At the r2SCAN+rVV10 level, Sc2Mo in P4/nmm, no. 129 shows a width of the photon-energy range with indefinite permittivity of 0.00 eV, a CIELAB chroma of 2, a lightness L* of 76, a CIE a* of 0.00, a CIELAB b* of 2 and a lowest principal plasma energy of 1.93 eV.
At the r2SCAN level, Ca2Pd2Bi in Immm, no. 71 shows a width of the photon-energy range with indefinite permittivity of 1.03 eV, a CIELAB chroma of 8, a lightness L* of 77, a CIE a* of -2, a CIELAB b* of 8 and a lowest principal plasma energy of 0.65 eV.
At the r2SCAN level, PrPd3Sb2 in C2/m, no. 12 shows a width of the photon-energy range with indefinite permittivity of 0.00 eV, a CIELAB chroma of 5, a lightness L* of 73, a CIE a* of 0.00, a CIELAB b* of 5 and a lowest principal plasma energy of 2.10 eV.
At the r2SCAN level, 1T-palladium diselenide shows a width of the photon-energy range with indefinite permittivity of 0.00 eV, a CIELAB chroma of 1, a lightness L* of 89, a CIE a* of -1, a CIELAB b* of 1 and a lowest principal plasma energy of 4.40 eV.
According to r2SCAN, HfTaRe2 in Fm-3m, no. 225 has a width of the photon-energy range with indefinite permittivity of 0.00 eV, a CIELAB chroma of 4, a lightness L* of 73.7, a CIE a* of -1, a CIELAB b* of -4 and a lowest principal plasma energy of 6.72 eV.
According to r2SCAN, Nb2CuAl3 in P4332, no. 212 has a width of the photon-energy range with indefinite permittivity of 0.00 eV, a CIELAB chroma of 4, a lightness L* of 76, a CIE a* of 3, a CIELAB b* of -2 and a lowest principal plasma energy of 1.94 eV.
At the r2SCAN level, Zr3Zn3N in Fd-3m, no. 227 shows a width of the photon-energy range with indefinite permittivity of 0.00 eV, a CIELAB chroma of 13, a lightness L* of 74.9, a CIE a* of -2, a CIELAB b* of 13 and a lowest principal plasma energy of 1.92 eV.
At the r2SCAN+rVV10 level, Ta11W5 in Pm, no. 6 shows a width of the photon-energy range with indefinite permittivity of 0.00 eV, a CIELAB chroma of 1, a lightness L* of 76, a CIE a* of 0.00, a CIELAB b* of 1 and a lowest principal plasma energy of 7.17 eV.
At the r2SCAN level, TiTe5 in Cmcm, no. 63 shows a width of the photon-energy range with indefinite permittivity of 0.00 eV, a CIELAB chroma of 3, a lightness L* of 74, a CIE a* of 0.00, a CIELAB b* of 3 and a lowest principal plasma energy of 0.34 eV.
At the r2SCAN level, TbCoSi3 in I4mm, no. 107 shows a width of the photon-energy range with indefinite permittivity of 0.00 eV, a CIELAB chroma of 1, a lightness L* of 79.5, a CIE a* of 1, a CIELAB b* of 1 and a lowest principal plasma energy of 3.52 eV.
According to r2SCAN, ThMnAl in Imma, no. 74 has a width of the photon-energy range with indefinite permittivity of 0.00 eV, a CIELAB chroma of 1, a lightness L* of 83.3, a CIE a* of 0.00, a CIELAB b* of -1 and a lowest principal plasma energy of 3.25 eV.
According to r2SCAN, MnPt3 in I4/mmm has a width of the photon-energy range with indefinite permittivity of 0.00 eV, a CIELAB chroma of 2, a lightness L* of 84, a CIE a* of -2, a CIELAB b* of -1 and a lowest principal plasma energy of 3.71 eV.
According to r2SCAN, Sc5Sb4Se in Immm, no. 71 has a width of the photon-energy range with indefinite permittivity of 0.00 eV, a CIELAB chroma of 1, a lightness L* of 71, a CIE a* of -1, a CIELAB b* of 0.0 and a lowest principal plasma energy of 2.78 eV.
At the r2SCAN level, HfWSi in Pnma shows a width of the photon-energy range with indefinite permittivity of 0.00 eV, a CIELAB chroma of 0.0, a lightness L* of 76.2, a CIE a* of 0.00, a CIELAB b* of 0.0 and a lowest principal plasma energy of 2.83 eV.
At the r2SCAN level, NdIrGeSi in Cmcm shows a width of the photon-energy range with indefinite permittivity of 0.00 eV, a CIELAB chroma of 9, a lightness L* of 74, a CIE a* of -1, a CIELAB b* of 9 and a lowest principal plasma energy of 3.07 eV.
According to r2SCAN, Y2SbSe in R-3m, no. 166 has a width of the photon-energy range with indefinite permittivity of 0.00 eV, a CIELAB chroma of 6, a lightness L* of 60, a CIE a* of -1, a CIELAB b* of -6 and a lowest principal plasma energy of 4.32 eV.
At the r2SCAN level, TbPd2Si2 in I4/mmm, no. 139 shows a width of the photon-energy range with indefinite permittivity of 0.00 eV, a CIELAB chroma of 12, a lightness L* of 77, a CIE a* of 2, a CIELAB b* of 12 and a lowest principal plasma energy of 4.78 eV.
At the r2SCAN level, HfSiS in P4/nmm, no. 129 shows a width of the photon-energy range with indefinite permittivity of 0.36 eV, a CIELAB chroma of 2, a lightness L* of 71.3, a CIE a* of 0.00, a CIELAB b* of 2 and a lowest principal plasma energy of 1.23 eV.
At the r2SCAN+rVV10 level, MnFeGa2 in I4/mmm, no. 139 shows a width of the photon-energy range with indefinite permittivity of 0.00 eV, a CIELAB chroma of 1, a lightness L* of 75, a CIE a* of -1, a CIELAB b* of 0.0 and a lowest principal plasma energy of 3.27 eV.
At the r2SCAN level, Y2Al2Ge3 in C2/m, no. 12 shows a width of the photon-energy range with indefinite permittivity of 0.00 eV, a CIELAB chroma of 1, a lightness L* of 75, a CIE a* of 0.00, a CIELAB b* of 1 and a lowest principal plasma energy of 1.98 eV.
According to r2SCAN, Fe7Ga in I4/mmm, no. 139 has a width of the photon-energy range with indefinite permittivity of 0.00 eV, a CIELAB chroma of 1, a lightness L* of 77, a CIE a* of 0.00, a CIELAB b* of 1 and a lowest principal plasma energy of 4.52 eV.
According to r2SCAN, Nb3AlC2 in P63/mmc, no. 194 has a width of the photon-energy range with indefinite permittivity of 0.00 eV, a CIELAB chroma of 6, a lightness L* of 80, a CIE a* of 1, a CIELAB b* of 5 and a lowest principal plasma energy of 1.94 eV.
At the r2SCAN level, BaMg6Zn2 in P2/m, no. 10 shows a width of the photon-energy range with indefinite permittivity of 0.00 eV, a CIELAB chroma of 1, a lightness L* of 89, a CIE a* of 0.00, a CIELAB b* of -1 and a lowest principal plasma energy of 4.31 eV.
According to r2SCAN, ZrBi in Cmcm, no. 63 has a width of the photon-energy range with indefinite permittivity of 0.00 eV, a CIELAB chroma of 4, a lightness L* of 76, a CIE a* of 0.00, a CIELAB b* of 4 and a lowest principal plasma energy of 1.89 eV.
At the r2SCAN level, Er6MnTe2 in P-62m shows a width of the photon-energy range with indefinite permittivity of 0.00 eV, a CIELAB chroma of 5, a lightness L* of 73, a CIE a* of 1, a CIELAB b* of 5 and a lowest principal plasma energy of 1.47 eV.
At the r2SCAN level, LiPd2PtB in P-62m, no. 189 shows a width of the photon-energy range with indefinite permittivity of 0.00 eV, a CIELAB chroma of 3, a lightness L* of 79, a CIE a* of 2, a CIELAB b* of 2 and a lowest principal plasma energy of 3.80 eV.
At the r2SCAN+rVV10 level, Pd5SnSe2 in I4/mmm, no. 139 shows a width of the photon-energy range with indefinite permittivity of 0.00 eV, a CIELAB chroma of 2, a lightness L* of 82, a CIE a* of 0.00, a CIELAB b* of -2 and a lowest principal plasma energy of 1.90 eV.
According to r2SCAN, W2Si in Fddd, no. 70 has a width of the photon-energy range with indefinite permittivity of 0.00 eV, a CIELAB chroma of 4, a lightness L* of 77, a CIE a* of 2, a CIELAB b* of 3 and a lowest principal plasma energy of 2.77 eV.
According to r2SCAN, MnNiAs in Pnma, no. 62 has a width of the photon-energy range with indefinite permittivity of 0.00 eV, a CIELAB chroma of 3, a lightness L* of 75, a CIE a* of -2, a CIELAB b* of 2 and a lowest principal plasma energy of 2.42 eV.
At the r2SCAN level, Sc3Te4 in R3m, no. 160 shows a width of the photon-energy range with indefinite permittivity of 0.25 eV, a CIELAB chroma of 4, a lightness L* of 68, a CIE a* of -4, a CIELAB b* of -1 and a lowest principal plasma energy of 0.21 eV.
At the r2SCAN+rVV10 level, Y4ZnTe3 in Cmmm, no. 65 shows a width of the photon-energy range with indefinite permittivity of 0.00 eV, a CIELAB chroma of 7, a lightness L* of 61, a CIE a* of 6, a CIELAB b* of 3 and a lowest principal plasma energy of 2.23 eV.
According to r2SCAN, Pd4Te in Fdd2, no. 43 has a width of the photon-energy range with indefinite permittivity of 0.00 eV, a CIELAB chroma of 6, a lightness L* of 80, a CIE a* of -2, a CIELAB b* of 6 and a lowest principal plasma energy of 2.98 eV.